Simulation summary

Formula; Symmetry; System; Theory; Remark; E_surf [J m-2]
(010)-oriented Bi1 Hf1 O6 Sr2 surface; No. 14; thickness t = 8.9 Å; HSE06 hybrid DFT; doubtful: it includes the strain energy of another functional's geometry; 0.72